{"formula": "4H-SiC (P63mc) doped with selenium to 3.0×10²¹ cm⁻³ (6.25% of the carbon sites)", "case": "periodic array of neutral dopants, site beside 4 Si (hexagonal), at the undoped r2SCAN lattice, site symmetry 3m, no spin-orbit coupling", "xc": "DFT (r2SCAN)", "remark": "not checked against measurements; the structure may be peculiar to so small a cell; another form is close in energy, and other methods may prefer it; the conduction band edge is ill-defined", "doping shift of the fourth-lowest component of the split conduction band edge [eV]": 0.323, "spectral weight of the 4th-lowest sublevel of the split conduction band minimum [%]": 25}
{"formula": "magnesium-doped 4H-SiC (P6_3mc) with [Mg_C] = 7.6×10²⁰ cm⁻³ (1.56% of that sublattice)", "case": "periodic array of neutral dopants, site beside 4 Si (hexagonal), at the undoped r2SCAN lattice, site symmetry m, no spin-orbit coupling", "xc": "HSE06 on r2SCAN geometries", "remark": "not checked against measurements; another form is close in energy, and other methods may prefer it", "shift on doping of the fourth-lowest level into which the conduction band edge splits (minority spin) [eV]": 0.659, "spectral weight of the fourth-lowest level into which the conduction band edge splits (minority spin) [%]": 7}